First-principles data

monoclinic ZrO2 (space group P21/c), Al on Zr's site, charge 0, spin 1/2, about C1 symmetry, nucleus: Zr with 7 O at 2.04 to 2.30 Å, 4.77 Å from the atom with the most spin by HSE06 hybrid DFT (remark: a lower, rearranged state exists; the isotropic part is numerically unsure by about 3 MHz; the isotropic part lacks core polarization) => isotropic ⁹¹Zr hyperfine coupling a -0.28 MHz